Calculated properties

When the reaction Al(CH3)2F* → Al(CH3)F* + CH3* on Mo(321) is calculated with rev-vdW-DF2 (remark: this method puts whole depositions too far uphill), the ΔE of reaction with adsorbates at infinite separation is -0.64 eV.